* Al$_{3}$As$_{2}$Sb (P3m1): r2SCAN (remark: without LO-TO splitting) maximum zone-center phonon frequency (no LO-TO splitting) 372 1/cm
* SnSiO$_{4}$ (I4$_{1}$md): rigid-ion Morse (force field) (remark: without LO-TO splitting) maximum zone-center phonon frequency (no LO-TO splitting) 994 1/cm